Calculated properties

With DFT-r2SCAN, we obtain for an isolated Be solute atom in monoclinic iron germanide a heat of solution of Be of 0.13 eV, a heat of solution of Be at saturation of 0.43 eV and a change of volume by one atom of Be of -7.3 Å³.
Calculations on an isolated Be solute atom in nickel palladium silicide (Ni7PdSi8) (space group P-1) with DFT-r2SCAN yield a heat of solution of Be of 0.12 eV, a heat of solution of Be at saturation of 0.62 eV and a change of volume by one atom of Be of -4.7 Å³.
Calculations on an isolated Be solute atom in yttrium hafnium nitride (YHfN2) (space group R-3m) with DFT-r2SCAN yield a heat of solution of Be of 1.17 eV, a heat of solution of Be at saturation of 1.95 eV and a change of volume by one atom of Be of -1.6 Å³.
Calculations on an isolated Be solute atom in titanium aluminum carbide (Ti3AlC4) (space group Pm-3m) with DFT-r2SCAN yield a heat of solution of Be of 1.35 eV, a heat of solution of Be at saturation of 1.78 eV and a change of volume by one atom of Be of 6.6 Å³.